First-principles data

* Ta2Nb4C3 (P-3m1), +1.5% uniaxial strain along [1-100]: PBE (remark: doubtful) electronic density of states near the Fermi level (within about 0.2 eV) 0.348 states/eV per atom
* ZrW2TiSi4 (Pmm2), at 4 GPa: r2SCAN electronic density of states near the Fermi level (within about 0.2 eV) 0.380 states/eV per atom
* Al2 Li1 Rh1 (Fm3̄m): r2SCAN electronic density of states near the Fermi level (within about 0.2 eV) 0.351 states/eV per atom, average Fermi velocity 8.508 10⁵ m/s
* MoRu2Co3 (P3m1): PBEsol electronic density of states near the Fermi level (within about 0.2 eV) 1.160 states/eV per atom, spin polarization around the Fermi energy -4.66 %, maximum spin magnetic moment on a single atom 1.228 μ_B
* Cu1 Mn2 Ni1 Sb2 (R3m): r2SCAN electronic density of states near the Fermi level (within about 0.2 eV) 0.190 states/eV per atom, spin polarization around the Fermi energy 66.64 %, maximum spin magnetic moment on a single atom 4.141 μ_B
* MoZrV2Si4 (Pmm2), on the lattice of HfZrV2Si4: PBE electronic density of states near the Fermi level (within about 0.2 eV) 0.748 states/eV per atom
* MoCu (P-6m2), on the lattice of MoIr: LDA electronic density of states near the Fermi level (within about 0.2 eV) 0.859 states/eV per atom, average Fermi velocity 4.761 10⁵ m/s
* Cd1 Cu2 O4 Sn1 (I4mm), 15 GPa: r2SCAN+D3(BJ) electronic density of states near the Fermi level (within about 0.2 eV) 0.376 states/eV per atom